First-principles data

We ran r2SCAN+rVV10 with HSE06 band edges on interstitial Ni in α-GeTe (R3m) (in the growth that favours it most) and found that its formation energy with Fermi level at valence band top (charge +3) is 2.17 eV, its formation energy with Fermi level at valence band top (charge +2) is 1.75 eV, its formation energy with Fermi level at valence band top (charge 0) is 1.27 eV, its formation energy with Fermi level at valence band top (charge -1) is 2.19 eV and its formation energy with Fermi level at valence band top (charge -2) is 3.04 eV.
We ran r2SCAN meta-GGA on a chemically disordered alloy of Cr3Ge0.25Ir0.75 (Pm-3n, no. 223) and found that its mean nearest neighbour distances (Cr–Ge) is 2.66 Å and its mean nearest neighbour distances (Cr–Ir) is 2.65 Å.
When a zirconium-on-lanthanum substitution (ZrLa) in Ba2LaTaO6 (P2_1/c, no. 14) is calculated with DD-RSH-CAM, the transition level above valence band (+1/0) is 5.90 eV and the transition level below conduction band (+1/0) is 0.41 eV.
We ran r2SCAN with HSE06 band edges on Er on Rh's site in RhF3 (R-3c) (in the growth that favours it most) and found that its formation energy with Fermi level at valence band top (charge 0) is 0.98 eV.